Relaxed structures from a DFT study of the reaction GaCl(g) + H* → GaHCl* (insertion in a surface bond) at a surface Al atom on H-covered AlN(0001)

They can include metastable forms and reference structures, such as a clean host or a free molecule. Learned potentials proposed many of the starting structures, and made any amorphous part.

A slab (Al48B3ClF9GaH18N48), relaxed in r2SCAN+rVV10 with the first 45 atoms held:
128
Lattice="10.7519 0 0 -5.3759 9.3114 0 0 0 27.5" pbc="T T F"
F 3.006 1.156 6
F 8.248 2.026 6
F -0.502 3.026 6
F -2.37 4.259 6
F 2.872 5.129 6
F 4.874 6.13 6
F 3.006 7.363 6
F -2.504 8.233 6
F -0.502 9.234 6
B 3.584 0 6.457
B -1.792 3.104 6.457
B 3.584 6.208 6.457
H 8.96 0 6.987
H 0.896 1.552 6.987
H 6.272 1.552 6.987
H 3.584 3.104 6.987
H 0.896 4.656 6.987
H 6.272 4.656 6.987
H -1.792 6.208 6.987
H -4.48 7.76 6.987
H 0.896 7.76 6.987
N 3.584 0 7.997
N 8.96 0 7.997
N 0.896 1.552 7.997
N 6.272 1.552 7.997
N -1.792 3.104 7.997
N 3.584 3.104 7.997
N 0.896 4.656 7.997
N 6.272 4.656 7.997
N -1.792 6.208 7.997
N 3.584 6.208 7.997
N -4.48 7.76 7.997
N 0.896 7.76 7.997
Al 1.792 0 8.585
Al 7.168 0 8.585
Al -0.896 1.552 8.585
Al 4.48 1.552 8.585
Al 1.792 3.104 8.585
Al 7.168 3.104 8.585
Al -0.896 4.656 8.585
Al 4.48 4.656 8.585
Al -3.584 6.208 8.585
Al 1.792 6.208 8.585
Al -0.896 7.76 8.585
Al 4.48 7.76 8.585
N 7.166 -0.001 10.459
N -0.892 1.548 10.475
N 4.482 1.556 10.469
N 1.793 3.102 10.459
N 7.164 3.103 10.475
N -0.894 4.662 10.474
N 4.482 4.652 10.475
N -3.583 6.21 10.461
N 1.787 6.209 10.475
N -0.893 7.753 10.466
N 4.484 7.764 10.475
N -3.591 9.31 10.467
Al 8.957 0 11.086
Al 0.901 1.546 11.094
Al 6.268 1.55 11.089
Al -1.79 3.105 11.085
Al 3.584 3.1 11.089
Al 0.897 4.653 11.086
Al 6.274 4.66 11.086
Al -1.791 6.213 11.097
Al 3.584 6.21 11.085
Al -4.476 7.763 11.097
Al 0.889 7.761 11.094
Al -1.795 9.307 11.08
N 8.952 0 12.958
N 0.906 1.547 12.968
N 6.268 1.548 12.964
N -1.789 3.106 12.996
N 3.582 3.099 12.964
N 0.9 4.649 12.958
N 6.276 4.662 12.96
N -1.794 6.215 12.972
N 3.584 6.211 12.996
N -4.473 7.761 12.972
N 0.887 7.766 12.968
N -1.797 9.304 12.965
Al -0.877 1.525 13.564
Al 4.472 1.539 13.577
Al 1.792 3.099 13.608
Al 7.143 3.105 13.558
Al 4.494 4.634 13.558
Al -0.878 4.685 13.571
Al -3.582 6.211 13.621
Al 1.759 6.211 13.564
Al -0.901 7.762 13.62
Al 4.497 7.79 13.571
Al -3.579 9.309 13.62
Al 1.787 9.309 13.608
N 4.476 1.545 15.447
N 9.86 1.54 15.449
N 1.779 6.205 15.449
N 7.156 0.011 15.474
N 1.807 3.099 15.474
N 7.165 3.109 15.458
N -0.874 4.659 15.463
N 4.486 4.656 15.458
N 7.163 6.199 15.483
N -0.899 7.754 15.496
N 4.471 7.78 15.463
N -3.587 9.307 15.496
Al -1.778 3.103 15.721
Al 3.576 6.219 15.721
Al 6.259 1.549 16.077
Al 3.588 3.091 16.077
Al -1.794 9.307 16.082
Al 8.936 0.012 16.166
Al 0.902 1.555 16.17
Al 0.918 4.641 16.166
Al 6.28 4.67 16.16
Al -1.801 6.204 16.175
Al 6.273 7.75 16.175
Al 0.896 7.766 16.17
H 8.928 0.08 17.746
H 0.802 1.644 17.745
H 6.183 1.729 17.706
H 3.781 3.116 17.706
H 6.185 4.505 17.75
H 0.981 4.668 17.746
H 1.022 7.723 17.745
H -1.813 6.071 17.751
H 6.164 7.673 17.751
Cl 3.64 0.097 18.252
Ga 4.964 2.39 19.104

A slab (Al48B3ClF9GaH18N48), relaxed in r2SCAN+rVV10 with the first 45 atoms held:
128
Lattice="10.7519 0 0 -5.3759 9.3114 0 0 0 27.5" pbc="T T F"
F 3.006 1.156 6
F 8.248 2.026 6
F -0.502 3.026 6
F -2.37 4.259 6
F 2.872 5.129 6
F 4.874 6.13 6
F 3.006 7.363 6
F -2.504 8.233 6
F -0.502 9.234 6
B 3.584 0 6.457
B -1.792 3.104 6.457
B 3.584 6.208 6.457
H 8.96 0 6.987
H 0.896 1.552 6.987
H 6.272 1.552 6.987
H 3.584 3.104 6.987
H 0.896 4.656 6.987
H 6.272 4.656 6.987
H -1.792 6.208 6.987
H -4.48 7.76 6.987
H 0.896 7.76 6.987
N 3.584 0 7.997
N 8.96 0 7.997
N 0.896 1.552 7.997
N 6.272 1.552 7.997
N -1.792 3.104 7.997
N 3.584 3.104 7.997
N 0.896 4.656 7.997
N 6.272 4.656 7.997
N -1.792 6.208 7.997
N 3.584 6.208 7.997
N -4.48 7.76 7.997
N 0.896 7.76 7.997
Al 1.792 0 8.585
Al 7.168 0 8.585
Al -0.896 1.552 8.585
Al 4.48 1.552 8.585
Al 1.792 3.104 8.585
Al 7.168 3.104 8.585
Al -0.896 4.656 8.585
Al 4.48 4.656 8.585
Al -3.584 6.208 8.585
Al 1.792 6.208 8.585
Al -0.896 7.76 8.585
Al 4.48 7.76 8.585
N 7.166 0 10.461
N -0.894 1.548 10.474
N 4.484 1.556 10.467
N 1.793 3.102 10.461
N 7.163 3.103 10.476
N -0.897 4.661 10.474
N 4.482 4.652 10.474
N -3.583 6.209 10.461
N 1.787 6.211 10.474
N -0.892 7.754 10.467
N 4.483 7.764 10.476
N -3.589 9.309 10.467
Al 8.956 0 11.088
Al 0.898 1.545 11.088
Al 6.268 1.55 11.094
Al -1.792 3.104 11.087
Al 3.589 3.098 11.088
Al 0.895 4.657 11.079
Al 6.274 4.659 11.088
Al -1.791 6.215 11.097
Al 3.584 6.208 11.087
Al -4.476 7.761 11.094
Al 0.89 7.762 11.097
Al -1.791 9.309 11.082
N 0.896 4.655 12.949
N 8.953 0.002 12.963
N 0.901 1.543 12.962
N 6.269 1.546 12.968
N -1.791 3.104 13
N 3.589 3.095 12.962
N 6.274 4.662 12.963
N -1.794 6.217 12.972
N 3.583 6.207 13
N -4.473 7.76 12.968
N 0.889 7.766 12.972
N -1.79 9.308 12.969
Al 7.164 0 13.62
Al -0.881 1.527 13.566
Al 4.482 1.541 13.602
Al 1.792 3.103 13.569
Al 7.136 3.103 13.57
Al 4.494 4.63 13.566
Al -0.882 4.686 13.567
Al -3.582 6.211 13.62
Al 1.759 6.211 13.567
Al -0.899 7.764 13.622
Al 4.497 7.787 13.57
Al -3.575 9.304 13.602
N 1.792 3.103 15.421
N 7.169 0.003 15.479
N -0.885 1.548 15.471
N 4.483 1.552 15.479
N 7.16 3.115 15.459
N 4.478 4.644 15.471
N -0.878 4.663 15.46
N 1.777 6.195 15.46
N 7.165 6.208 15.479
N -0.897 7.762 15.5
N 4.475 7.772 15.459
N -3.586 9.309 15.479
Al -1.793 3.111 15.728
Al 3.578 6.213 15.728
Al 3.584 0.001 16.089
Al 0.921 1.56 16.074
Al 3.564 3.086 16.074
Al 0.91 4.631 16.137
Al 8.938 0 16.174
Al 6.279 1.546 16.169
Al 6.283 4.674 16.174
Al -1.803 6.211 16.174
Al 6.274 7.75 16.169
Al 0.899 7.771 16.174
H 6.341 1.632 17.746
H 0.999 1.7 17.708
H 3.403 3.09 17.708
H 0.976 4.516 17.732
H -1.783 6.072 17.75
H 1.009 7.683 17.75
H 6.168 7.739 17.746
H 9.021 0.046 17.753
H 6.202 4.626 17.753
Cl 3.544 0.068 18.263
Ga 2.238 2.33 19.113
